According to MACE-MPA-0 (machine-learned potential), AcHO$_2$ (space group P2$_1$/m) has a lowest optical phonon at the zone centre (negative if imaginary) of 88.20 cm⁻¹.
According to r²SCAN+D3(BJ), Ag$_3$Al (space group C2/c) has a density of states within about 0.2 eV of the Fermi level of 0.249 states/eV per atom.
According to LDA, the (100) Sc$_4$Ge$_2$O surface (space group I4/mmm) (8.3 Å thick layer) has a work function of 3.25 eV.
At the HSE12s level, the (010) surface of KH2N (space group P21212) (10.5 Å film) shows a computed smallest direct gap of 3.077 eV.
According to r²SCAN, a neutral S vacancy (site 1 of 3) in a sheet of Hf2S3Te (36-atom cell) has a computed widest gap near the Fermi level of 0.492 eV and a computed gap between filled and empty levels of 0.000 eV.
At the optPBE-vdW level, the (11$\bar{2}$0) Pd$_2$Te$_3$ surface (space group R$\bar{3}$m) (8.1 Å thick layer) shows a density of states within about 0.2 eV of the Fermi level of 0.521 states/eV per atom.
According to r²SCAN+SOC, keithconnite (Pd$_{20}$Te$_7$) (remark: doubtful: it includes the strain energy of another functional's geometry) has an energy of formation of -0.28 eV per atom.
At the HSE level, the (10$\bar{1}$0) 2H-CuAlO$_2$ surface (space group P6$_3$/mmc) (7.4 Å thick layer) shows a surface energy of 0.96 J/m².
According to PBEsol+D3(BJ), ordered MgGe$_{0.5}$Si$_{0.5}$O$_3$ (space group P2$_1$/c) has a hole mass (harmonic mean over directions) of 1.518 m_e.
According to MACE-MPA-0 (machine-learned potential), the (100) surface of TaFePt2 (space group I4/mmm) (5.7 Å film) has a surface energy of 2.34 J/m².
According to HSE, Bi on the vanadium site in L12 VCo$_3$ (1-in-8 replacement) has a substitution energy of 2.51 eV.
According to PET-OMat-S (machine-learned potential), ordered Rb$_{1.5}$K$_{0.5}$ZnSn (space group Pm) has a bulk modulus of 12 GPa.
According to PET-OMAD-S (machine-learned potential), the (10$\bar{1}$0) SnBr$_2$ surface (space group P6$_3$/m) (14.3 Å thick layer) has a surface energy of 0.06 J/m².
At the HISS level, the (11$\bar{2}$0) hexagonal perovskite RbCoCl$_3$ surface (10.4 Å thick layer) (remark: doubtful: this k-mesh is coarse for a metal) shows an ionization potential of 7.72 eV.
At the MS0 level, K substituting for Sr in SrY2Al9 (space group R-3m) (1 in 4) (remark: doubtful: it includes the strain energy of another functional's geometry) shows a substitution energy of 1.42 eV.
At the GGA-PBEsol level, a (11$\bar{2}$0)-cut slab of Mg$_4$Pt$_2$GaGe (thickness ≈ 11 Å, indices referred to the ordered cell, Ag substituted for the outermost Mg) shows a work function of 4.74 eV.
At the HISS level, the (10$\bar{1}$1) Na$_2$ThAs$_2$ surface (space group P$\bar{3}$m1) (17.2 Å thick layer) shows an ionization potential of 4.84 eV.
At the GGA-PBEsol level, Be2Ge2PSbAs2 (space group P1) shows an energy of formation of -0.09 eV per atom.
According to BEEF-vdW, Ba$_5$Ca (space group Amm2) has a density of states within about 0.2 eV of the Fermi level of 1.601 states/eV per atom.
At the GGA-PBEsol level, Al on the Ga site in ordered AgGaS$_{0.5}$Se$_{1.5}$ (space group C2) (1-in-8 replacement) shows a substitution energy of -0.71 eV.
At the TM level, Ge on the As site (9-fold site) in SrRh$_6$As$_4$ (space group P$\bar{6}$m2) (1-in-12 replacement) shows a density of states within about 0.4 eV of the Fermi level of 0.477 states/eV per atom.
At the HSE level, the (100) β-MoNi$_4$ surface (5.7 Å thick layer) shows a work function of 4.77 eV.
According to r²SCAN+D4, Si on the Ga site in LiCuGa$_2$Se$_4$ (space group I$\bar{4}$2m) (1-in-10 replacement) (remark: doubtful: it includes the strain energy of another functional's geometry) has a substitution energy of 2.02 eV.
According to BEEF-vdW, Nb on the In site in B1 InSe (1-in-16 replacement) (remark: doubtful) has a substitution energy of -0.21 eV.
According to r²SCAN+SOC, LaPb (space group I4$_1$/amd) (remark: doubtful: it includes the strain energy of another functional's geometry) has an energy of formation of -0.77 eV per atom.
At the HISS level, the (010) Y$_6$SbTe$_3$S$_2$ surface (space group C2/m) (18.5 Å thick layer) shows a work function of 2.83 eV.
At the r²SCAN+D3(BJ) level, CdSn$_7$O$_8$ (space group Amm2) shows an energy of formation of -1.34 eV per atom.
According to GGA-PBEsol, Y$_4$Au$_3$Zn (space group P4/mmm) has a volume of 22.2 Å³ per atom.
At the PET-OMAD-S (machine-learned potential) level, Co3Ni2ZnSi9 (space group C2) (middle pair) (remark: doubtful: the cell, or its vacuum, may be too small for this result) shows an interaction energy of the pair (negative for attraction) of 0.297 eV.
According to HSE12, Al2SeSTe (space group #9) has an onset of strong absorption (10 per μm) of 3.949 eV, a reflectance at 589 nm of 17.14 %, a refractive index at 589 nm of 2.413, an extinction coefficient at 589 nm of 0.000, a refractive index at 193 nm of 2.767 and an extinction coefficient at 193 nm of 1.950.
At the r²SCAN+SOC level, N on the S site (2-fold site) in ordered In$_{0.5}$Al$_{0.5}$S (space group C2/m) (1-in-16 replacement) (remark: doubtful: it includes the strain energy of another functional's geometry) shows a substitution energy of 1.76 eV.
At the MS0 level, a neutral In vacancy (site 1 of 2) in KScIn$_2$Br$_6$ (space group R3) (calculated in a cell of 30 atoms) shows a computed widest gap near the Fermi level of 2.319 eV and a computed gap between filled and empty levels of 0.000 eV.